one-shot HSE06 on r2SCAN+rVV10 orbitals and geometries run on suspended 5-cation-layer-thick membrane cut parallel to the (110) plane of polar orthorhombic HfO2 (Pmn2_1), indexed on a 3.4 × 5.1 × 3.8 Å cell, at -1.5% biaxial strain, bare (remark: not checked against measurements; the k-mesh can miss a band edge) finished: VBM depth below the mean vacuum level of the two faces = 7.79 eV, mean electron affinity of the two faces = 2.39 eV, computed energy gap (counting any surface states) = 5.40 eV
r2SCAN+rVV10 run on a free-standing (011) film of 8 cation layers cut from polar orthorhombic (Pca21) ZrO2, polar axis c, with 1 × (O replaced by N on the positive face and O replaced by F on the negative face) per 38 Å² cell (remark: not checked against measurements; the k-mesh can miss a band edge) finished: IP of the P+ surface = 6.08 eV, ionisation energy I of the surface with negative bound charge = 6.11 eV, χ (P⁺ surface) = 2.24 eV, depth of the conduction band minimum below the vacuum level of the negative polar face = 2.27 eV, computed energy gap (counting any surface states) = 3.84 eV
one-shot HSE06 on r2SCAN+rVV10 orbitals and geometries run on unsupported 6-cation-layer (100) slab cleaved from ferroelectric o-Hf0.5Zr0.5O2 (Pca21), polar axis c, Hf and Zr in alternate planes, 2×1 cell, bare (remark: not checked against measurements; the k-mesh can miss a band edge) finished: IP of the P+ surface = 8.25 eV, ionisation energy I of the surface with negative bound charge = 8.97 eV, χ (P⁺ surface) = 3.03 eV, depth of the conduction band minimum below the vacuum level of the negative polar face = 3.75 eV, computed energy gap (counting any surface states) = 5.22 eV